amorphous SiO₂ with 4.1×10¹⁴ OH/cm², reaction O-H* + RuCp2 → O-Ru(C5H5)* + CpH (RuCp2 = bis(cyclopentadienyl)ruthenium) at a full inhibitor layer of trimethoxy(propyl)silane (bound by Si(nPr)(OMe)3 + H* → SiC5H13O2* + CH4O; 2.8 per nm²), 1.45 nm² cell
functional: r²SCAN+rVV10
remark: not checked against measurements; from a constrained structure, not a true saddle; one patch of a glass that a learned potential made; the slab has a lower form
ΔETS (vs. separated reactants): 5.03 eV
activation barrier from the adsorbed state: 5.54 eV
ETS(inhibited) − ETS(uninhibited), each at its best site: 4.44 eV

clean Ru(0001) surface, reaction [C6H17N2Si]* + Ru(EtCp)(NC4H4) → EtCp* + [C6H17N2Si]Ru(NC4H4)* (Ru(EtCp)(NC4H4) = (ethylcyclopentadienyl)(pyrrolyl)ruthenium) at a full inhibitor layer of bis(dimethylamino)dimethylsilane (bound by SiMe2(NMe2)2 → SiC6H17N2* + ½ H2; 1.9 per nm²), 1.57 nm² cell
functional: rev-vdW-DF2//r²SCAN+rVV10
remark: not checked against measurements; from a constrained structure, not a true saddle
ΔETS (vs. separated reactants): 3.67 eV
activation barrier from the adsorbed state: 4.30 eV

clean W(110) surface, reaction Mo(NtBu)2(NMe2)2 → Mo(NtBu)2(NMe2)* + NMe2* (Mo(NtBu)2(NMe2)2 = bis(tert-butylimido)bis(dimethylamido)molybdenum) at a full inhibitor layer of trimethoxy(propyl)silane (bound by Si(nPr)(OMe)3 → SiC5H13O2* + CH2O* + ½ H2; 2.0 per nm²), less one molecule per cell,, 1.48 nm² cell
functional: optB88-vdW//r²SCAN+rVV10
remark: not checked against measurements; a higher saddle may lie on the way; an unconfirmed saddle; the reference layer relaxed to a lower form
ΔETS (vs. separated reactants): -1.13 eV
activation barrier from the adsorbed state: 0.51 eV
ETS(inhibited) − ETS(uninhibited), each at its best site: 3.66 eV

amorphous Si3N4 with 4.3 NH2 and 4.3 NH per nm², reaction Ru(dmbd)(CO)3 → RuC9H10O3(NH2)* (in which the surface's Si-N bond parts, with what it took from the surface in brackets; Ru(dmbd)(CO)3 = tricarbonyl(2,3-dimethylbutadiene)ruthenium) at a full inhibitor layer of acetic acid (bound by AcOH + NH2* → C2H3O2* + NH3; 4.3 per nm²), less one molecule per cell,, 1.16 nm² cell
functional: rev-vdW-DF2//r²SCAN+rVV10
remark: not checked against measurements; an unconfirmed saddle; its edge-sharing tetrahedra may be unusually reactive; one patch of a glass that a learned potential made; the slab has a lower form
ΔETS (vs. separated reactants): 1.02 eV
activation barrier from the adsorbed state: 1.71 eV
ETS(inhibited) − ETS(uninhibited), each at its best site: 0.02 eV